We ran r²SCAN on TaGeSe2 [P-6m2] and found that its formation energy from the elements is -0.48 eV/atom.

We ran HISS on ZnB2O4 [C2/c] and found that its electron band mass is 0.61 m₀.